Simulation summary

rVV10 run on WSi7C8 (No. 6) finished: D(E) averaged from about 0.4 eV below to about 0.4 eV above E_F = 0.153 states/eV per atom
HSE06+D3(BJ) run on Pt5S4Se5Te (No. 156), S_Se^× (site 4 of 5), 45-atom simulation cell, with respect to the elemental phases (remark: doubtful: it includes the strain energy of another functional's geometry) finished: E_f = -0.01 eV
DFT (PBEsol) run on Mg4K2Cs2Sb3As (No. 107) finished: directionally averaged hole effective mass (harmonic mean) = 0.498 m₀, arithmetic mean of the Voigt and Reuss shear moduli = 12.36 GPa, E_VRH = 30.80 GPa, highest Γ-point phonon frequency of the simulation cell = 280.9 cm^-1, E_mix (ref. CsKMg2Sb2 and CsKMg2As2, both P4mm) = 9.329 meV atom⁻¹, ν_VRH = 0.246
DFT (r2SCAN) run on Ti3Ni3PtBi4 (Cm) finished: theoretical band-gap energy = 0.38 eV
DFT (r2SCAN) run on Mg4As3P5 (No. 1) finished: conduction-band effective mass = 0.50 m₀
hybrid DFT (HSE06) run on NiPt2Y3 (No. 123) finished: B_0 = 105 GPa
DFT (r2SCAN) run on In4ScY3N8 (No. 8), Cd_In (site 3 of 4), 1 out of 8 finished: unit-cell edge length a = 21.85 Å, lattice constant b = 3.370 Å, unit-cell parameter c = 5.792 Å, average nearest-neighbor distance at the 6-coordinate dopant site = 2.447 Å, volume change per atom = 0.328 %
mTASK run on Al3Zn3As2PS3 (No. 8) finished: directionally averaged hole effective mass (harmonic mean) = 0.373 m₀